LiNiWCl6 (#17), element: W by PBEsol+U+V (U and V by linear response) -> largest moment of an atom by PBEsol+U+V 1.70 μB
Mg3NiO4 (Pm-3m), element: Ni by PBEsol+U+V (U and V by linear response) -> largest moment of an atom by PBEsol+U+V 1.65 μB